Computed values

## ZrCo$_6$Si$_4$ [#187], neutral point defect Si$_\text{Co}$ (12-fold site), 33-atom host supercell
HSE06 hybrid DFT results
density of electronic states g(E) within roughly 0.4 eV on either side of the Fermi level: 0.309 states/eV per atom

## VMo$_2$WSe$_8$ [#25], neutral point defect Va$_\text{Se}$ (next to 2 Mo and 1 V), 24-site supercell, all Δμ = 0 relative to the elemental phases
r²SCAN+rVV10 results
remark: doubtful: it includes the strain energy of another functional's geometry
E$_{form}$: 2.90 eV

## MgRb$_2$Cl$_2$I$_2$(100) surface [#139], 5.1-Å-thick slab
DFT (PBEsol) results
ionisation energy: 5.77 eV

## LN-type zinc metatitanate, point defect Mn$_\text{Ti}$, 1/8 substitution
DFT (PBEsol) results
net magnetic moment of the simulation cell (spin only): 3 μ_B
maximum site-projected spin moment: 2.461 μ_B

## HgTl$_2$GeTe$_4$(100) surface [#121], 8.3-Å-thick slab
HISS results
ionisation energy: 5.82 eV

## V2MoO6 [P42/mnm], (001) surface, 16.5 Å film
DFT (PBEsol) results
magnetic moment per atom: 0.00 Bohr magnetons per atom

## Ru$_4$VSc$_3$(110) surface [#123], 10.9-Å-thick slab
PET-OMat-S (machine-learned potential) results
specific surface energy: 1.86 J m⁻²

## Ni$_2$Zr$_5$(100) surface [#15], 7.6-Å-thick slab
TM results
density of electronic states g(E) within roughly 0.2 eV on either side of the Fermi level: 0.958 states/eV per atom

## Ba4AuPTeS [Pm]
r2SCAN meta-GGA results
volume per atom: 37.5 Å³ per atom

## Au$_4$Y$_2$MgCa [#166], point defect Zr$_\text{Ca}$, 1/4 substitution
vdW-DF2 results
remark: doubtful: it includes the strain energy of another functional's geometry
substitution energy: 1.19 eV

## Y3Au5 [P-62m]
DFT (PBEsol) results
density of electronic states g(E) within roughly 0.4 eV on either side of the Fermi level: 0.607 states/eV per atom
VRH shear modulus G: 36.27 GPa
E$_{VRH}$: 97.59 GPa
second-order elastic constant C$_{11}$: 163.5 GPa
second-order elastic constant C$_{12}$: 91.04 GPa
second-order elastic constant C$_{13}$: 78.78 GPa

## AlAgAu$_4$Mg$_2$ [#166]
EAM (force field) results
volume per atom: 18.2 Å³ per atom

## chalcopyrite copper gallium sulfide, point defect Ge$_\text{Ga}$, 1/8 substitution
r2SCAN meta-GGA results
cell length a: 5.335 angstrom
lattice constant c: 10.57 angstrom
avg. dopant–NN distance (4 neighbors): 2.418 angstrom
relative change in volume per atom: 1.155 %

## Ni$_5$Fe [#65]
MEAM (force field) results
compression modulus: 183 GPa

## NbTaTi$_2$O$_8$ [#8], point defect N$_\text{O}$ (site 1 of 8), 1/32 substitution
DFT (PBEsol) results
substitution energy: 2.25 eV

## TaTiSr$_2$O$_6$ [#225], neutral point defect N$_\text{i}$, 30-atom host supercell
BEEF-vdW results
density of electronic states g(E) within roughly 0.4 eV on either side of the Fermi level: 0.326 states/eV per atom

## Ni$_2$BaGe [#166]
DFT (PBEsol) results
density of electronic states g(E) within roughly 0.4 eV on either side of the Fermi level: 0.691 states/eV per atom

## Pd$_2$Ni$_3$Fe$_3$ [#65]
WC results
remark: doubtful: it includes the strain energy of another functional's geometry
E$_{mix}$ (ref. Fe$_3$Pd$_5$ and Fe$_3$Ni$_5$, both Cmmm): 33.02 meV atom⁻¹

## Pd$_2$CaSrP$_2$ [#25]
DFT (PBEsol) results
compression modulus: 85 GPa

## Co$_3$MoSi$_5$ [#156]
DFT (PBEsol) results
remark: without LO-TO splitting
top zone-centre optical mode: 405 cm-1

## RuNa$_4$H$_6$ [#167], point defect Re$_\text{Ru}$, 1/4 substitution
r2SCAN meta-GGA results
remark: doubtful
maximum site-projected spin moment: 0.441 μ_B

## Mg$_2$SrP$_2$(11-20) surface [#164], 10.7-Å-thick slab
SevenNet-l3i5 (machine-learned potential) results
specific surface energy: 0.77 J m⁻²

## hcp Ag [P63/mmc], Pd substituting for Ag, 1 in 36
r²SCAN+SOC results
density of electronic states g(E) within roughly 0.4 eV on either side of the Fermi level: 0.282 states/eV per atom

## Ga$_2$CuHf$_6$ [#189], point defect Ge$_\text{Ga}$, 1/6 substitution
MS1 results
remark: doubtful: it includes the strain energy of another functional's geometry
substitution energy: -0.55 eV

## Cu$_9$Ca$_2$Sr [#12], point defect Fe$_\text{Cu}$ (site 2 of 3), 1/27 substitution
DFT (PBEsol) results
substitution energy: 1.03 eV

## VW3N4 [Imm2], (100) surface, 5.7 Å film
r2SCAN meta-GGA results
⟨d$_{NN}$⟩: 2.046 angstrom
slab thickness between the outermost nuclei: 4.102 angstrom
smallest interatomic separation: 2.007 angstrom

## Au$_2$Ca$_4$Ge(10-11) surface [#166], 8.6-Å-thick slab
HSE06 hybrid DFT results
remark: doubtful: it includes the strain energy of another functional's geometry
specific surface energy: 0.67 J m⁻²

## AgHfGe$_2$ [#129], point defect Sn$_\text{Ge}$ (next to 4 Ge and 4 Hf), 1/16 substitution
HISS results
density of electronic states g(E) within roughly 0.4 eV on either side of the Fermi level: 0.320 states/eV per atom

## OsKOCl$_4$ [#12], two-dimensional structure, 1 monolayer
r2SCAN meta-GGA results
remark: doubtful
magnetic moment per atom: 0.07 Bohr magnetons per atom

## Co5Ag2Cu [P3m1], Au substituting for Ag (next to 6 Ag and 6 Co), 25% Au
r2SCAN meta-GGA results
density of electronic states g(E) within roughly 0.4 eV on either side of the Fermi level: 0.659 states/eV per atom
spin polarization near the Fermi level: -59.15 %
net magnetic moment of the simulation cell (spin only): 18.79 μ_B
maximum site-projected spin moment: 2.059 μ_B

## PdLaGeN(100) surface [#129], 5.9-Å-thick slab
EV93 results
density of electronic states g(E) within roughly 0.2 eV on either side of the Fermi level: 0.470 states/eV per atom

## silver aluminate [#194], point defect Ni$_\text{Ag}$, 1/8 substitution
r2SCAN meta-GGA results
cell length a: 2.870 angstrom
lattice constant c: 12.14 angstrom
avg. dopant–NN distance (2 neighbors): 1.971 angstrom
relative change in volume per atom: -1.554 %